When AuScO₃ [Cmmm] is calculated with r²SCAN, the mean electron mass is 3.50 electron masses.
We ran r²SCAN on SrCaCu₂H₆ [C2/c] and found that its mean electron mass is 0.38 electron masses.
When BeIn₂Cl₄ [I4̄2m] is calculated with r²SCAN+rVV10, the mean electron mass is 0.07 electron masses.
We ran r²SCAN on AgCuV₂O₆ [C2/c] and found that its mean electron mass is 2.60 electron masses.
We ran r²SCAN+rVV10 on C₁₃H₇Cl₂FO₂ [P2₁] and found that its mean electron mass is 5.50 electron masses.
We ran r²SCAN+U+rVV10 on Na2WCl6 [P21/c] and found that its mean electron mass is 7.00 electron masses.
When Tl₃Ba₂PaS₆ [C2/m] is calculated with r²SCAN+rVV10, the mean electron mass is 18.00 electron masses.
When ICl3 [P-1] is calculated with r²SCAN+rVV10, the mean electron mass is 0.68 electron masses.
When Sc4Np4O11 [Pm] is calculated with r²SCAN, the mean electron mass is 1.60 electron masses.
We ran r²SCAN on Ba2CuTaO6 [Fm-3m] and found that its mean electron mass is 2.60 electron masses.
When Ba₃U₂SnS₉ [P3̄m1] is calculated with r²SCAN+rVV10, the mean electron mass is 9.30 electron masses.
When KAl(CO₃)₂ [R3̄] is calculated with r²SCAN, the mean electron mass is 1.30 electron masses.
We ran r²SCAN on RbCaH2F [P4/mmm] and found that its mean electron mass is 0.52 electron masses.
We ran r²SCAN on AcBi₂O₄At [P4/mmm] and found that its mean electron mass is 0.18 electron masses.
When VTc₂O₉ [Cmc2₁] is calculated with r²SCAN+rVV10, the mean electron mass is 2.20 electron masses.
We ran r²SCAN on AcZnSnH [P3m1] and found that its mean electron mass is 0.44 electron masses.
We ran r²SCAN+U on ZnNiTiO₄ [Imma] and found that its mean electron mass is 1.30 electron masses.
When KWO₂F₃ [Imma] is calculated with r²SCAN, the mean electron mass is 4.20 electron masses.
When Ba3YMo2O9 [Cm] is calculated with r²SCAN+U, the mean electron mass is 6.30 electron masses.
We ran r²SCAN on Bi₂PoO₄Se [P4/mmm] and found that its mean electron mass is 0.22 electron masses.
We ran r²SCAN+rVV10 on Cs3Li2PuBr9 [P-3m1] and found that its mean electron mass is 30.00 electron masses.
We ran r²SCAN+rVV10 on C₉H₅NO₃ [Pbcn] and found that its mean electron mass is 3.50 electron masses.
We ran r²SCAN+U on K₂CeInBr₈ [P2/m] and found that its mean electron mass is 1.70 electron masses.
We ran r²SCAN+rVV10 on K₂NdTbSe₄ [P2/m] and found that its mean electron mass is 0.56 electron masses.